First-principles data

| crystal | system | functional | remark | result |
|---|---|---|---|---|
| Zn on Hf's site near the interface of amorphous HfO2 on amorphous In3GaZn2O8 | 0.9 Å into the amorphous HfO2 from interface 2, at a site bonded to 8 O | TASK | one site in one model; a metastable level in HSE06; the glass itself may hold the carrier; the same calculation in HSE06 missed its lab check | defect level (-1/-2) above EV of a-In3GaZn2O8 0.45 eV |
| O interstitial near the amorphous Al2O3/amorphous In3GaZn2O8 interface | 5.6 Å deep in the a-Al2O3 layer measured from interface 1, with bonds to 1 Al and 1 O when charged 0, and to 3 Al when charged -2 | HISS | one site in one model; the same calculation in HSE06 missed its lab check | defect level (0/-2) above EV of a-In3GaZn2O8 2.58 eV |